DFT results

Task: estimate the crystal optics for second-harmonic generation (r2SCAN+rVV10's bands, shifted to HSE06's gap) result for YBiTa₂O₈ (space group P2, #3) (wavelength: 1064).
Answer: birefringence (λ = 1064 nm) 0.140 and minimum phase-matchable second-harmonic wavelength λ_SH 346 nm

Task: estimate the r²SCAN result for SrCaNH (space group F-43m).
Answer: E_form -0.84 eV per atom

Q: What does PBEsol give for BaCd₂GeSi (space group I4mm, #107)?
A: The line resistivity at 8 nm linewidth and 300 K (square cross-section) is 72.4 micro-ohm cm.

Task: estimate the r²SCAN result for VMnFeNi (space group F4̄3m, #216).
Answer: maximum local magnetic moment 3.51 μB, spontaneous magnetization 1.19 T and magnitude of the spin polarisation P at the Fermi energy 23 %

Q: What does r²SCAN give for Cs₆KAgO₂ (space group P6̄m2, #187) (remark: without LO-TO splitting)?
A: The ω_max(Γ) is 286 cm-1.

Q: What does r2SCAN with independent particles and r2SCAN's gap, at long wavelengths give for BaMgSbH (space group P4/nmm, #129)?
A: The static birefringence Δn (IPA) is 0.033 and the static refractive index in the independent-particle approximation is 2.85.

Task: estimate the r²SCAN result for TaBeB (space group P6̄m2, #187).
Answer: crystal density 11.26 g/cm3, energy relative to the most stable decomposition products -82 meV/atom, E_coh per atom 6.71 eV per atom and DOS at E_F 0.06 per eV per atom

Task: estimate the PBEsol result for ordered PtTe₀.₅Se₀.₅ (space group R3m, #160).
Answer: electron-phonon resistivity at 300 K 15.1 micro-ohm cm